First-principles data

InGaS3 (#194) by vdW-DF3-opt2 -> lowest zone-centre optic mode frequency (negative when imaginary) -137.8 cm-1
ZrPd2Cd (#225) by PBEsol (remark: without LO-TO splitting) -> highest phonon wavenumber at q = 0 (without LO–TO splitting) 170 cm-1
Hg3SnSeTe3 (#123), lattice parameters set to Pb3SnSeTe3 values by PBEsol -> calculated band-gap energy 0.00 eV
TaZnGaAl (#119) by HSE06 -> second-order elastic constant C13 64.66 GPa, second-order elastic constant C33 240.6 GPa, second-order elastic constant C44 95.76 GPa, Hill-averaged Poisson ratio 0.223, polycrystalline longitudinal sound velocity 5.284 km s⁻¹, S-wave velocity of the polycrystalline material 3.155 km s⁻¹
Be2SSe (#122), 8 GPa by PBEsol -> static dielectric constant κ 7.3
InGa2AlN2Sb2 (Pm) by r²SCAN -> density 5.701 g cm⁻³, mean nearest-neighbor separation 2.151 Å, a-axis length 7.324 Å, lattice parameter b 3.173 Å, cell parameter along the c axis 7.326 Å, interaxial angle β in the conventional cell 109.0 °
C2F4 (#14), 4 GPa by HSE06+BSE -> binding energy of the first direct exciton 3.833 eV, lowest dipole-allowed exciton energy 4.899 eV, index of refraction at 589 nm (excitons included) 1.590
BaSrTe2 (#123) by PET-MAD-S 1.6 (machine-learned potential) -> average lattice thermal conductivity at 300 K 5.646 W/mK, κL (⊥ c, 300 K) 5.777 W/mK, phonon thermal conductivity along the c-axis at 300 K 5.384 W/mK, mean phonon thermal conductivity κph at 300 K, excluding phonon-isotope scattering 5.749 W/mK